DFT results

DFT (LDA) gives tetragonal Ni1 Ti1 [P4/nmm, #129] a N(EF) of 1.135 states/eV per atom and an average band velocity magnitude at EF of 2.084 10⁵ m/s. DFT (LDA) gives orthorhombic Co1 Ni2 Si6 [Immm, #71] a N(EF) of 0.141 states/eV per atom.